Simulation summary

formula  system  theory  remark  initial-state Ga 1s binding energy relative to the average for gallium in the defect-free film [eV]  Ga 1s binding energy shift in the initial-state approximation, relative to the same atom without the defect [eV]
amorphous oxide of In and Ga in the atomic ratio 1:5  Ga atom (with a share of the trapped electrons; neighbours O at 1.92, 1.95 and 1.96 Å; H at 2.03 Å; nearest metal Ga at 2.38 Å; 1.36 Å from the defect) at an O vacancy holding one H (charge -1; as H on metal; the missing O was bonded to 3 Ga; nearest metals Ga at 1.4 Å, Ga at 1.9 Å, Ga at 2.0 Å, Ga at 3.2 Å and Ga at 3.5 Å)  DFT-r2SCAN  not checked against measurements; a learned potential made the glass; metals trap two of the electrons, and in HSE06 such forms are almost never as stable as charge +1; without the cell's charged background, about 0.2 eV higher per unit of positive charge; with the core hole its sign may differ  0.15  0.02